DFT results

oxygen vacancy (V_O) in the vicinity of the GeO2/Ge(111) interface, 2-coordinated site (all Ge) in amorphous GeO2, 0.6 Å away from interface 1 | HISS (remark: one site in one model; shallow levels aren't counted) | most stable charge state over the full Ge bandgap: 0.00 e
TaN(100) (cubic, clean, distorted), surface Ta atom (bonded to 4 N, and to N of the adsorbate; 0.5 Å below the adsorbate-free surface's top heavy atom) beside intact adsorbed W(NtBu)2(NMe2)2, adsorbed at an areal density of 0.65/nm² | PBEsol ΔSCF on r²SCAN+rVV10 geometries (remark: its lab check passed, but had no case like this; the thin slab distorts; the surface is metastable, as it has a lower form; the slab is probably too thin, so it may be 0.4 eV off; its calibration, in a metal, may not carry over; at best metastable, as a reacted form is lower; a bond of the surface opens) | Ta 4f7/2 core-level binding energy relative to EF (calibrated against one experimental peak): 23.29 eV